According to optB88-vdW on rev-vdW-DF2 geometries, an ordered monolayer of the carboxylic acid C11H5F17O2 (R-COOH → RCOO* + H*, R = 1H,1H,2H,2H-perfluorodecyl, H* on a surface anion) on clean TiO2 anatase (101) (molecules packed at 2.07 per nm², 2 to a cell) (remark: this kind of calculation missed its lab check; such changes were mostly too negative) has a change in work function on coating (the step in the vacuum level, with no band bending) of -0.46 eV.

At the detailed balance with unit sticking on rev-vdW-DF2 level, the CH3CHO/Co(0001) adsorption system (remark: this method missed its lab check on binding energies) shows a log10 of the desorption rate constant in s⁻¹ (200 °C) of 8.0, a log10 of the desorption rate constant in s⁻¹ (300 °C) of 9.7 and a log10 of the desorption rate constant in s⁻¹ (400 °C) of 10.8.

According to PBEsol ΔSCF on r2SCAN+rVV10 geometries, an N atom (bonded to 2 C and Zr, and to Ru of the surface; one of 3 alike) of intact adsorbed ZrCp(NMe2)3 on uncovered (0001) face of ruthenium (coverage 0.99 × 10¹⁴ cm⁻²) (remark: not checked against measurements) has a core-level N 1s binding-energy shift (relative to N bonded to 2 C and Zr in gaseous ZrCp(NMe2)3, after adding the adsorbate-free surface's work function) of 1.06 eV.

At the ωB97M-V/C-PCM//B3LYP-D4 level, the aqueous cleavage of the Si-O bond of Si(OSiH3)3-OH (a cluster model of SiO2) by water (helped by H3PO4) (3 further explicit waters, etchant at 1 mol/L, associative path) (remark: this method missed its lab check) shows a Gibbs energy barrier at 25 °C (largest rise from the reactants or any minimum reached first) of 80.2 kJ/mol and a log10 of the Eyring rate per bond in s⁻¹ (25 °C, 1 mol/L of etchant) of -1.3.

At the B2GP-PLYP-D3(BJ)//ωB97X-D3(BJ) level, the symmetric cleavage of gas-phase C2Cl4 to give CCl2 + CCl2 (parent molecule: tetrachloroethylene) (remark: not checked against measurements) shows a bond dissociation energy at 0 K of 5.06 eV.

At the ωB97M(2)//PBE0-D3(BJ) level, the gas-phase reaction RhI3 → RhI2 + I (remark: not checked against measurements; a ground state's spin is unsure) shows a bond dissociation enthalpy at 298 K of 195.8 kJ/mol.

At the DFT (LDA) level, polar Pca2₁ Hf0.5Zr0.5O2 with cation-site Gd and anion-site F fractions of 6.25% and 3.12% respectively (relaxed lattice parameters and positions (zero stress), one Hf15Zr15Gd2O62F2 SQS, no configurational averaging) (remark: not checked against measurements) shows a lattice constant a of 5.218 Å, a lattice constant b of 5.019 Å and a lattice constant c of 5.044 Å.

According to B3LYP-D4/C-PCM, the first intermediate in the aqueous cleavage of the Si-Si bond of SiH2(OH)-SiH2SiH3 (a cluster model of silicon) by HF (3 further explicit waters, etchant at 1 mol/L, associative path; at this point: adduct) has a Si-Si distance (bond to the leaving group) of 2.359 Å, a Si-F distance (new bond) of 1.819 Å and an angle between the new bond and the bond to the leaving group of 89 degrees.